First-principles data

When MgP4O6Cl10 (P-1) is calculated with r²SCAN+rVV10, the formation energy is -1.65 eV per atom.
When HfBa2S4 (I4/mmm) is calculated with r²SCAN+rVV10, the formation energy is -2.27 eV per atom.
When FeAs (Pnma) is measured, the formation enthalpy is -43.51 kJ/mol (westerveldite, 298.15 K). We ran r²SCAN+rVV10 on westerveldite (FeAs) and found that its formation energy is -0.14 eV per atom.
We ran DFT (r2SCAN) on HoAgTe2 (P-421m) and found that its formation energy is -1.08 eV per atom.